Calculated properties

formula & symmetry & theory & result \\
\hline
lead sulphide (PbS) & Pnma, no. 62 & r²SCAN+rVV10 & closest Pb–S contact distance 2.73 angstrom \\
Se4 Sn1 Te1 & P2/m, no. 10 & r²SCAN+rVV10 & closest Sn–Se contact distance 2.72 angstrom; closest Te–Se contact distance 2.80 angstrom \\